First-principles data

Calculations on BaAg2SiSeS3 (space group P1) with DFT (r2SCAN) yield a mean phonon frequency (Ag) of 69 cm-1, a mean phonon frequency (Ba) of 78 cm-1, a mean phonon frequency (Si) of 380 cm-1, a mean phonon frequency (Se) of 143 cm-1 and a mean phonon frequency (S) of 235 cm-1.
Calculations on V4S9Br4 (space group P4/nmm) (at a temperature of 300 K) with r2SCAN+rVV10 yield a frequency below which heat is carried (50%) of 32 cm-1 and a frequency below which heat is carried (90%) of 97 cm-1.
Calculations on RbCu2TaSe4 (space group Ama2) with DFT (r2SCAN) (remark: signs depend on the cell's orientation) yield a second-harmonic coefficient (d31) of 10.4 pm/V, a second-harmonic coefficient (d32) of -8.67 pm/V and a second-harmonic coefficient (d33) of -2.83 pm/V.
With DFT (r2SCAN), we obtain for FeRuTe4 (space group P2/m) (at a temperature of 600 K) a cubic forces at classical thermal displacements percent of harmonic of 17, a four phonon percent of heat carrying phonons scattering of 6 and a tunnelling percent of conductivity of 1.
With r2SCAN+rVV10, we obtain for Ba2ZrSe2S2 (space group I4/mmm) a volume of 28.9 Å³/atom.
With r2SCAN+SOC, we obtain for holes in SrGe(PO4)2 (space group C2/c) a highest power factor over relaxation time (300 K) of 12 ×10¹⁰ W/(m K² s), a highest power factor over relaxation time (600 K) of 25 ×10¹⁰ W/(m K² s) and a highest power factor over relaxation time (900 K) of 31 ×10¹⁰ W/(m K² s).
Calculations on CsP7 (space group Pbcm) with hybrid DFT (HSE06) yield an electronic permittivity of 5.52, a refractive index of 2.35, a birefringence of 0.451, a reflectance below the gap of 0.162 and an electronic polarisability of 30.0 Å³ per formula unit.
Calculations on BaFe(BO3)2 (space group P-1) with r2SCAN+U yield a highest phonon frequency of 1348 cm-1, a highest longitudinal phonon frequency at gamma of 1348 cm-1, a mean phonon frequency of 483 cm-1, a Debye temperature of the mean phonon frequency of 927 K, a widest phonon gap of 174 cm-1 and a zero point energy of 89.8 meV/atom.
Calculations on Ag2AuAsS4 (space group I-4) with r2SCAN+SOC (remark: The undoped crystal's own electrons and holes change the coefficient by 10 μV/K or more up to 10¹⁸ per cm³ at 300 K, up to 10¹⁹ at 600 K and up to 10²⁰ at 900 K, and the second set's often at heavier doping and lower temperature too. Those values, of which some even have their sign reversed, hang on the gap, and on giving electrons and holes the same relaxation time. r2SCAN usually makes a gap too narrow. HSE06 gives these bands a gap of 0.83 eV) yield a undoped Seebeck coefficient with scattering by density of states (300 K) of -298 μV/K, a undoped Seebeck coefficient with scattering by density of states (600 K) of -125 μV/K and a undoped Seebeck coefficient with scattering by density of states (900 K) of -78 μV/K.
With DFT (r2SCAN), we obtain for ε-bismuth sesquioxide an electron Frohlich coupling of 2.40, an electron polaron binding of 99 meV, an electron polaron mass of 0.97 m_e, a hole Frohlich coupling of 3.29, a hole polaron binding of 138 meV and a hole polaron mass of 2.7 m_e.
With r2SCAN+U, we obtain for Mn2ZrSnO6 (space group R3) (at 600 K) a lattice thermal conductivity of 3.6 W/(m K), an isotopically pure lattice thermal conductivity of 3.6 W/(m K), a lattice thermal conductivity in 100 nm grains of 2.8 W/(m K), a lattice thermal diffusivity of 1.1 mm²/s, an isochoric heat capacity of 3.23 MJ/(m³ K) and a heat capacity weighted anharmonic linewidth percent of frequency of 5.5.
With r2SCAN and r2SCAN+rVV10, we obtain for SrSn4Se5 (space group Immm) (remark: has imaginary modes) an electronic permittivity of 22.6, a refractive index of 4.75, a birefringence of 1.137, a reflectance below the gap of 0.425, an electronic polarisability of 58.1 Å³ per formula unit and a highest polar longitudinal frequency of 188 cm-1.